DFT results

formula, space group, theory, remark, energy relative to the F-43m ordering [meV per atom]
NbNiSi, "P4₂/mmc, No. 131", r2SCAN, doubtful: it includes the strain energy of another functional's geometry, 312.4
LiCuS, "P4/nmm, No. 129", PET-OMat-S (machine-learned potential), -, 33.04